Calculated properties

AlTi<sub>2</sub>N MAX phase, -1.6% [0001] uniaxial strain by r²SCAN => theoretical band-gap energy 0.00 eV; vs measured: unstrained AlTi2N (MAX phase, P63/mmc): band gap 0 eV (a metal, no gap)
trigonal ZnHgTe<sub>2</sub> (P3m1, no. 156) by B1WC => theoretical band-gap energy 0.66 eV
C8H12Se4 (P-1) by vdW-DF3-opt2 => theoretical band-gap energy 1.13 eV
SnSiO4 (Pmmm) by mBJ => theoretical band-gap energy 3.22 eV
hexagonal NiMn<sub>5</sub> (P-62m, no. 189) by r²SCAN => theoretical band-gap energy 0.00 eV
trigonal MoTiVS<sub>6</sub> (P3m1, no. 156) by r2SCAN+D3(BJ) => theoretical band-gap energy 0.00 eV
orthorhombic V<sub>2</sub>S<sub>5</sub> (Pmmn, no. 59) by rVV10 => theoretical band-gap energy 0.35 eV
CV2 (P-3m1), -1.2% uniaxial strain along [0001] by HSE => theoretical band-gap energy 0.00 eV; vs measured: unstrained VC0.5 (alloy, orthorhombic, Pbcn): band gap 0 eV (a metal, no gap)
trigonal MoSbF<sub>6</sub> (P-3, no. 147) by r2SCANh (remark: not the ground state; doubtful: the cells may be in different spin or electronic states, so their differences needn't come from the stated change) => theoretical band-gap energy 2.61 eV
C10H14MgN4O8 (P-1), -0.75% biaxial strain in the (001) plane by CAM-B3LYP => theoretical band-gap energy 8.06 eV
V3Cr4 (R-3), +1% uniaxial strain along [0001] by AM05 => theoretical band-gap energy 0.00 eV
karrooite (MgTi2O5) (Cmcm), +1.8% shear strain between [010] and [100] by HSE => theoretical band-gap energy 4.43 eV; vs measured: unstrained MgTi2O5 (pseudobrookite, Cmcm): band gap 3.4 eV
hexagonal Zn<sub>2</sub>PtGe (P6<sub>3</sub>/mmc, no. 194), under biaxial strain of +3% in the (0001) plane by MGGAC => theoretical band-gap energy 0.00 eV
rhombohedral TiCaCl<sub>6</sub> (R-3, no. 148) by TPSSh => theoretical band-gap energy 3.06 eV
tetragonal PtTi (P4/nmm, no. 129) by AM05 => theoretical band-gap energy 0.00 eV
monoclinic Y<sub>2</sub>CBrCl (Cm, no. 8), R3m site ordering by rev-vdW-DF2 => theoretical band-gap energy 0.86 eV